Calculations on monoclinic Ca2InRhO6 (010) (P2_1/c) (terminated by O over O) with r2SCAN yield a surface formation energy of 1.4 J m-2.

Calculations on stannite-type Cu2ZnSnSe4 (110) (terminated by ZnSnSe2 over Cu2Se2) with r2SCAN yield an electron work function of 5.3 eV.

With HSE06, we obtain for a Zr–F defect pair (Zr_Hf–F_i) in baddeleyite-type HfO2 (remark: the host may rearrange around Zr_Hf–F_i(0); Zr_Hf–F_i can rearrange into a lower defect; the host may rearrange around F_i(0); F_i can rearrange into a lower defect) a pairing energy (neutral pair from neutral constituents, positive if bound) of 0.05 eV.

With r2SCAN, we obtain for tetragonal Al2MoO6 (100) (P4_2/mnm) (terminated by 3 O over Al2Mo, from the bulk band edges) an ionisation energy of 8.2 eV.

With r2SCAN, we obtain for a dilute Si solute in Mg17Al12 (I-43m) (remark: it replaces Al) a solution energy E_sol at solute saturation of 0.81 eV and a volume change ΔV of -3.9 Å³ per solute atom.

Calculations on the (0001) surface of Ba3SrNb2O9 (P-3m1) (ending in half a plane of Sr over BaO3) with r2SCAN yield an outward relaxation of surface Sr atoms relative to the slab center of -0.15 angstrom.

Calculations on the O self-interstitial in inverse spinel Mg2SnO4 (Imma) with r²SCAN with HSE06 band edges (remark: further charges may be stable) yield a zero-phonon line energy E_ZPL for capture of an electron by the defect with charge +1 of 2.97 eV, a relaxation energy for electron capture in charge state +1 of 1.15 eV, a mean energy of the phonons coupled to electron capture by a center of charge +1 of 82 meV, a classical barrier height E_b for radiationless electron capture at defect charge +1 of 0.73 eV, a free-to-bound emission peak (radiative electron capture, initial q = +1) of 1.83 eV and an emission FWHM at room temperature for electron capture in charge state +1 of 0.75 eV.

Calculations on the (130) surface of Ba4In6O13 (Iba2) (ending in O over InO, O and Ba, from the bulk band edges) with r2SCAN yield an E_vac − E_CBM of 3.9 eV.